Within DLPNO-CCSD(T)/CBS//B3LYP-D4 plus ωB97M-V/SMD solvation, the conversion of CH₃C(O)OOH and GeH₂(GeH₃)₂ to CH₃COOH and GeH₂(GeH₃)(OGeH₃) in an aqueous medium (un-ionized molecules at 1 M in pure water, without explicit solvation) (remark: checked against only a few measurements) is found to have a reaction Gibbs energy Δ_rG at 25 °C of -348.1 kJ mol⁻¹.
An O atom (bonded to 1 In and 2 Zn; 3.83 Å from the defect) at interstitial H (charge -1; as a hydroxyl; nearest metals In at 2.5 Å, Zn at 2.6 Å, In at 2.6 Å, Ga at 2.8 Å and Zn at 2.8 Å) in amorphous InGaZnO₄ generated with a cooling rate of 3 K/ps was studied in HSE06 on r2SCAN geometries (remark: such values missed their lab check; a learned potential made the glass; it may ionize in a larger cell; metals trap two of the electrons, and in HSE06 such forms are almost never as stable as charge +1), where its ¹⁷O QCC (C_Q) equals 4.43 MHz.
The reaction [C4H10O3P]* + Mo(PhEt)2 → [C4H10O3P]Mo(PhEt)* + PhEt (Mo(PhEt)2 = bis(ethylbenzene)molybdenum) at a full inhibitor layer of butylphosphonic acid (bound by BuPO3H2 → PC4H10O3* + ½ H2; 5.9 per nm²), less one molecule per cell, on clean molybdenum (110) surface (in-plane cell area 1.54 nm², pressure of the gas 10 Pa) was studied in transition-state theory on optB88-vdW//r2SCAN+rVV10 (remark: not checked against measurements; from a constrained structure, not a true saddle; its electronic state is in doubt; the final products' energy is unknown; the reference layer relaxed to a lower form; with estimated vibrations), where its log10 of the net turnover frequency in s⁻¹ at 150 °C, neglecting competing reactions equals -53.6, its log10 of the net turnover frequency in s⁻¹ at 250 °C, neglecting competing reactions equals -43.8 and its log10 of the net turnover frequency in s⁻¹ at 350 °C, neglecting competing reactions equals -37.1.
a free-standing (111) slab of monoclinic (P21/c) HfO₂ with 8 cation layers (with 4 adsorbed H₂O per face in a 49 Å² surface unit cell) was studied in r2SCAN on r2SCAN+rVV10 geometries (remark: not checked against measurements), where its relative energy (references: bulk monoclinic P21/c and free H₂O, 0 K) equals -36.4 meV per cation.
a single Si vacancy at the Si-terminated (110) surface of B20 RhSi (unreconstructed surface, lowest-energy termination) was studied in PBEsol + transition-state theory with r2SCAN vibrations (remark: the same calculation in r2SCAN missed its lab check on pure metals' adatoms; a lower path may exist), where its log10 D_defect (cm²/s) at 300 °C, ⊥ [001] equals -21.4, its log10 of the surface mass-transport diffusivity δD (cm³/s) at 100 °C across [001], stoichiometric crystal equals -49.6, its log10 of the surface mass-transport diffusivity δD (cm³/s) at 300 °C across [001], stoichiometric crystal equals -35.9 and its log10 of the surface mass-transport diffusivity δD (cm³/s) at 400 °C across [001], stoichiometric crystal equals -32.1.
Within HSE06 on r2SCAN geometries, S-doped SnO₂ (P42/mnm, 2.08% of O sites substituted, 1.1×10²¹ cm⁻³) (periodic array of neutral dopants, at the undoped r2SCAN lattice, site symmetry m, no spin-orbit coupling) (remark: not checked against measurements; another form is close in energy, and other methods may prefer it) is found to have an rms electron–impurity matrix element times supercell volume at momentum transfer 0.65 Å⁻¹, 1.50 eV from the band edge of 22 eV Å³.
Within DD-r2SCAN + one-dimensional multiphonon theory with HSE06 coupling, Mn on Ga's site next to a vacancy of Ga in wurtzite GaN (P63mc) (net spin 4 μB at charge +1 and 5 μB at charge 0) (remark: the spin is unsure; from an extrapolated curve; other routes probably dominate; such values missed their lab check badly, and real capture can be far faster) is found to have a direct NMP electron capture cross section, 300 K, charge state +1 of 1.3e-24 cm².
Al(CH3)3 adsorbed on Al/Rh-terminated RhAl(110) was studied in r2SCAN+rVV10//rev-vdW-DF2 (remark: the same calculation in rev-vdW-DF2 missed its lab check), where its adsorption energy ΔE_ads (exothermic negative) equals -1.67 eV and its E_f [reference phases: Al(s), CH₄(g), H₂(g)] equals 0.51 eV.
Within harmonic transition-state theory on RPBE//rev-vdW-DF2, the reaction TiBr* → Ti* + Br* on Al-terminated Al3Ti(110) (remark: the saddle has no imaginary mode on a rigid slab; the program warned about an electronic state) is found to have a log10(k_rev/s⁻¹) at 300 °C, per site at unit coverages of 9.7.
A C atom (bonded to H and 2 O) of intact adsorbed HCOOH on amorphous Al2O3 with 7.2 F per nm² (coverage 0.90 per nm²) was studied in PBEsol ΔSCF on r2SCAN+rVV10 geometries (remark: its lab check passed, but had no case like this; one small patch, and a learned potential made the glass; the surface is metastable, as it has a lower form; less sure, as electrons probably drifted into a level that the hole pulls down), where its C 1s core-level binding energy (CLBE, from the surface's pre-adsorption vacuum level, aligned to one measured peak) equals 296.39 eV.
A germanium atom occupying a silicon lattice site in β-Si₃N₄ (neutral charge state, defect density 1×10²⁰ cm⁻³) was studied in PBEsol (partly with r2SCAN force constants) + T-matrix and Boltzmann transport (remark: the same calculation in r2SCAN missed its lab check; this method makes the pure crystal's conductivity far too high), where its mean phonon-defect scattering rate τ⁻¹ at 2 THz from the force-constant perturbation V_K alone equals 0.078 ns⁻¹, its mean phonon-defect scattering rate τ⁻¹ at 3 THz from the force-constant perturbation V_K alone equals 0.88 ns⁻¹, its mean phonon-defect scattering rate τ⁻¹ at 4 THz from the force-constant perturbation V_K alone equals 1.3 ns⁻¹, its mean phonon-defect scattering rate τ⁻¹ at 6 THz from the force-constant perturbation V_K alone equals 8.6 ns⁻¹, its mean phonon-defect scattering rate τ⁻¹ at 8 THz from the force-constant perturbation V_K alone equals 32 ns⁻¹ and its mean phonon-defect scattering rate τ⁻¹ at 12 THz from the force-constant perturbation V_K alone equals 41 ns⁻¹.
Within r2SCAN ΔSCF on r2SCAN+rVV10 geometries, a Ru atom (in O3Ru; bonded to 3 O, and to 2 Si of the surface) of reacted RuO4 (split into O2Ru (on Si) and 2 × O (on Si)) on Si(100)-(2×1), with one H on each dimer atom (coverage 0.85 per nm²) (remark: not checked against measurements; other products may be lower; less sure for a transition metal in a compound) is found to have an initial-state term of ΔE_B(Ru 3d5/2) relative to Ru attached to 4 O in RuO₄ gas of -7.88 eV.
Within CCSD(T)//PBE0-D3(BJ), the gas-phase reaction Co(CH2CHCH2)(CO)3 → Co(CH2CHCH2)(CO)2 + CO (remark: the same calculation in ωB97M-V missed its lab check; a large T1 diagnostic) is found to have an enthalpy of reaction at 298 K of 108.0 kJ mol⁻¹.
Within r2SCAN-D4//PBE0-D3(BJ), the gas-phase reaction SnH3(OEt) → SnH4 + MeCHO (remark: not checked against measurements) is found to have a one-step enthalpic barrier at 298 K of 197.1 kJ mol⁻¹.
An O atom (neighbours Ga at 1.88 Å (which has 3 O), Zn at 1.95 Å (4 O), Zn at 2.01 Å (4 O), In at 2.39 Å (5 O); 2.67 Å from the defect) at an O vacancy holding one H (charge -1; as H on metal; the missing O was bonded to 1 In, 1 Ga and 1 Zn; nearest metals Ga at 2.0 Å, In at 2.1 Å, Zn at 2.4 Å, In at 3.2 Å and Zn at 3.5 Å) in amorphous indium gallium zinc oxide with an atomic ratio of In:Ga:Zn = 1:1:4 was studied in LAK ΔSCF on r2SCAN geometries (remark: not checked against measurements; a learned potential made the glass; it may ionize in a larger cell; metals trap two of the electrons, and in HSE06 such forms are almost never as stable as charge +1; without the cell's charged background, about 0.2 eV higher per unit of positive charge), where its O 1s core-level shift (CLS) from the mean O binding energy in the pristine film equals -0.18 eV.
A Zn atom (neighbours O at 1.99, 2.01, 2.02 and 2.05 Å; nearest metal Zn at 3.13 Å; 2.4 Å from the defect) at interstitial H (charge 0; as H on metal; nearest metals In at 1.9 Å, Ga at 2.0 Å, Zn at 2.4 Å, In at 3.5 Å and Zn at 3.6 Å) in amorphous indium gallium zinc oxide with an atomic ratio of In:Ga:Zn = 3:1:1 was studied in r2SCAN (remark: a learned potential made the glass; the structure isn't a minimum in HSE06; this form is never the stable one in HSE06), where its site-projected s spin magnetisation (PAW sphere) equals -0.004 electrons, its p-electron spin moment of the atom within its PAW sphere equals -0.004 electrons and its l = 2 spin population in the atom's PAW augmentation sphere equals 0.001 electrons.